orthorhombic GaSbSeTe2 (Imm2)
functional: PBEsol
volume: 26.5 Å³/atom

trigonal CoAu2In3 (P3m1)
functional: PBEsol
energy of formation: 0.15 eV/atom

orthorhombic Pb3HfZr2O9 (Cmmm)
functional: MACE-MPA-0 (machine-learned potential)
lowest optical phonon at the zone centre (negative if imaginary): -124.3 cm⁻¹

trigonal Pd5CuSn6 (P-3m1)
functional: r²SCAN
energy of formation: -0.41 eV/atom